First-principles data

We ran rev-vdW-DF2 on the reaction N2H4* → 2 NH2* on Ru(0001) precovered with 5.9 NH per nm² (1.02 nm² cell) (remark: this method missed its lab check on clean surfaces' barriers) and found that its activation energy (Ea) relative to the adsorbed reactant state is 0.30 eV and its ΔETS relative to the clean surface (gas-phase reference for both) is 0.43 eV.